DFT results

α-cristobalite SiO2(101) with 4.9 single silanols per nm², O atom (in a molecule with no bond to the surface; bonded to H and C; accepting 2 H bonds from O, donating an H bond to O) of intact adsorbed BuOH, coverage 0.61 per nm²; r2SCAN on r2SCAN+rVV10 geometries; Bader charge on O in the ground state: -1.24 e; Bader charge on O in the core-hole state, including the charge of the hole: -0.76 e; adsorbate's uptake of Bader electrons in response to core ionisation (overstates the charge transfer): 0.13
Mo(110) (clean surface), O atom (bonded to C, and to 2 Mo of the surface; one of 2 alike) of intact adsorbed tricarbonyl(1,3-cyclohexadiene)ruthenium, coverage 0.89 × 10¹⁴ cm⁻²; r2SCAN on r2SCAN+rVV10 geometries; Bader charge on O in the ground state: -1.17 e; Bader charge on O in the core-hole state, including the charge of the hole: -0.77 e; adsorbate's uptake of Bader electrons in response to core ionisation (overstates the charge transfer): 0.79
monoclinic ZrO2, O_i, charge +2, atom: O with 2 O at 1.47 to 1.49 Å and 2 Zr at 2.29 to 2.60 Å, part of the defect; DFT (r2SCAN); ground-state Bader charge of O: -0.16 e
amorphous Al2O3 with 7.2 OH groups/nm², surface O atom (bonded to H and 2 Al; 2.4 Å below the surface's top heavy atom; one of 3 alike); r2SCAN on r2SCAN+rVV10 geometries (remark: one small patch, and a learned potential made the glass; the surface is metastable, as it has a lower form); Bader charge on O in the ground state: -1.52 e; Bader charge on O in the core-hole state, including the charge of the hole: -0.93 e; initial-state ΔBE(O 1s) range across like atoms (max − min): 0.29 eV
hydroxylated monoclinic HfO2(-111), with 2.3 terminal OH and 2.3 bridging OH per nm², surface O atom (bonded to 2 H and Hf; donating an H bond to O; 0.1 Å above the adsorbate-free surface's top heavy atom) beside reacted MeSO3H (split into CH3O3S (on Hf) and H (on O)), coverage 0.76 per nm²; r2SCAN on r2SCAN+rVV10 geometries (remark: other products may be lower); Bader charge on O in the ground state: -1.36 e; Bader charge on O in the core-hole state, including the charge of the hole: -1.05 e
ZnGaInO4 in P2/m, monoclinic, Li_Zn–Vac_O center, Ga and Zn ordered in rows, charge +1, on the O site with 1 Zn at 1.98 Å and 3 In at 2.15 to 2.17 Å, atom: O with 1 Ga at 1.89 Å, 1 Li at 1.91 Å, 1 Zn at 1.99 Å and 1 In at 2.37 Å, 1.9 Å from the defect; DFT (r2SCAN); ground-state Bader charge of O: -1.32 e; defect-induced change in the Bader charge on oxygen: -0.02 e
Ir(111), with a quarter layer of O in fcc hollows (2×2), O atom (in CO; bonded to C) of reacted CoCp(CO)2 (split into C6H5CoO (on Ir) and CO (on Ir)), coverage 0.98 per nm²; r2SCAN on r2SCAN+rVV10 geometries (remark: other products may be lower); Bader charge on O in the ground state: -1.14 e; Bader charge on O in the core-hole state, including the charge of the hole: -0.71 e; adsorbate's uptake of Bader electrons in response to core ionisation (overstates the charge transfer): 0.95
Si(100)-(2×1), with one H on each dimer atom, O atom (in C5H6F3O2; bonded to H and C; donating an H bond to O) of reacted trifluoroacetylacetone (enol) (turned into C5H6F3O2 (with H from the slab, on Si)), coverage 0.85 per nm²; r2SCAN on r2SCAN+rVV10 geometries (remark: other products may be lower); Bader charge on O in the ground state: -1.22 e; Bader charge on O in the core-hole state, including the charge of the hole: -0.73 e; adsorbate's uptake of Bader electrons in response to core ionisation (overstates the charge transfer): 0.10
bixbyite In2O3, Al_In, charge 0, on the In site with 6 O at 2.18 Å, atom: O with 1 Al at 1.98 Å and 3 In at 2.16 to 2.24 Å, 2.0 Å from the defect; DFT (r2SCAN); ground-state Bader charge of O: -1.38 e; defect-induced change in the Bader charge on oxygen: -0.09 e
sinoite (Si2N2O), Ti_Si, in the q = 0 charge state; DFT (r2SCAN); QTAIM charge of a single O atom 3.3 Å away from the defect centre: -1.64 e; QTAIM charge of a single N atom 3.6 Å away from the defect centre: -2.31 e; QTAIM charge of a single N atom 5.0 Å away from the defect centre: -2.31 e
amorphous HfO2 sandwiched between TiN(001) electrodes, O atom (bonded to 3 Hf at 1.95 to 2.19 Å; 2.3 Å from the defect's centre; 3.9 Å into the amorphous HfO2 from the electrode's outer plane) at interstitial O (1.7 Å into the amorphous HfO2 from the electrode's outer plane) in a stack; DFT (r2SCAN) (remark: one small model of the interface; the stack has a lower, rebuilt form; includes a wider rearrangement of the stack; atoms move off their sites); Bader charge on O in the ground state: -1.31 e; occupancy gain of the atom carrying the core hole (states within about ±1 eV of EF): 0.00
ordered Hf0.5Zr0.5O2 in Pc, monoclinic, H_i–H_i center, polar orthorhombic phase, alternating Hf/Zr (001) layers, charge state -2; DFT (r2SCAN); QTAIM charge of a single O atom 4.2 Å away from the defect centre: -1.33 e; QTAIM charge of a single O atom 4.3 Å away from the defect centre: -1.31 e; QTAIM charge of a single O atom 4.4 Å away from the defect centre: -1.34 e
B1 MgO, Ge_Mg, in the q = +2 charge state; DFT (r2SCAN); q_Bader(O) averaged over 6 atoms 1.9 Å from the defect center: -1.55 e; q_Bader(Mg) averaged over 9 atoms 3.0 Å from the defect center: 1.67 e; q_Bader(Mg) averaged over 2 atoms 4.3 Å from the defect center: 1.68 e
Ru(0001)-(2×2) with 0.25 ML of O in hcp sites, O atom (bonded to N) of intact adsorbed N2O, coverage 0.99 × 10¹⁴ cm⁻²; r2SCAN on r2SCAN+rVV10 geometries (remark: at best metastable, as a reacted form is lower); Bader charge on O in the ground state: -0.29 e; Bader charge on O in the core-hole state, including the charge of the hole: -0.30 e; adsorbate's uptake of Bader electrons in response to core ionisation (overstates the charge transfer): 0.75
bare RuAl(110), O atom (in O3Ru; bonded to Ru, and to Al and Ru of the surface) of reacted RuO4 (split into O2Ru (on Al and Ru) and 2 × O (on Al and Ru)), coverage 1.00 per nm²; r2SCAN on r2SCAN+rVV10 geometries (remark: other products may be lower); Bader charge on O in the ground state: -1.18 e; Bader charge on O in the core-hole state, including the charge of the hole: -0.80 e; adsorbate's uptake of Bader electrons in response to core ionisation (overstates the charge transfer): 0.69
Ti5Si3 in P63/mcm, interstitial O, most stable site, O next to 6 Ti; DFT (r2SCAN); QTAIM atomic charge q(O): -1.42 e; Bader atomic volume of oxygen: 10.6 Å3
β-Ga2O3, Si_Ga–H_i center, Ga site (4 × O, 1.84–1.87 Å), q = 0; DFT (r2SCAN); q_Bader(O) averaged over 3 atoms 1.8 Å from the defect center: -1.47 e; QTAIM charge of a single Ga atom 2.1 Å away from the defect centre: 1.89 e; QTAIM charge of a single O atom 2.5 Å away from the defect centre: -1.44 e; QTAIM charge of a single O atom 2.7 Å away from the defect centre: -1.29 e; q_Bader(O) averaged over 2 atoms 2.8 Å from the defect center: -1.30 e; q_Bader(Ga) averaged over 2 atoms 2.9 Å from the defect center: 2.00 e
wurtzite ZnO in P63mc, hexagonal, Cu_Zn–F_O center, in the q = 0 charge state; DFT (r2SCAN); q_Bader(O) averaged over 2 atoms 3.8 Å from the defect center: -1.27 e; QTAIM charge of a single Zn atom 3.9 Å away from the defect centre: 1.26 e; QTAIM charge of a single Zn atom 4.0 Å away from the defect centre: 1.26 e; q_Bader(O) averaged over 2 atoms 4.2 Å from the defect center: -1.27 e
bare C54-TiSi2(001), O atom (bonded to C, and to Ti of the surface) of intact adsorbed hexafluoroacetylacetone (enol), coverage 0.64 per nm²; r2SCAN on r2SCAN+rVV10 geometries (remark: the thin slab distorts; the surface is metastable, as it has a lower form); Bader charge on O in the ground state: -1.23 e; Bader charge on O in the core-hole state, including the charge of the hole: -0.75 e; adsorbate's uptake of Bader electrons in response to core ionisation (overstates the charge transfer): 0.45